Simulation summary

formula, theory, remark, result
Sc3InN(100)/TlAlF4(001) interface, r²SCAN+rVV10, this method failed a lab check: work of separation, work of interfacial separation 0.329 J m⁻²
I4/mmm Sr3Ti2O7(001) on Pm-3m SrTiO3(100), r²SCAN+rVV10, -, work of interfacial separation 2.91 J m⁻²; d_min (film–substrate) 1.95 Å; interface dipole potential step ΔV -2.59 eV
SrTl(111)/Ru(0001) interface, r²SCAN+rVV10, -, work of interfacial separation 2.56 J m⁻²; d_min (film–substrate) 2.73 Å; ΔΦ (film relative to the substrate) -1.56 eV
WC(10-10)/Gd2BiO2(103) interface, r²SCAN+rVV10, -, work of interfacial separation 1.75 J m⁻²; d_min (film–substrate) 1.48 Å; ΔΦ (film relative to the substrate) 1.69 eV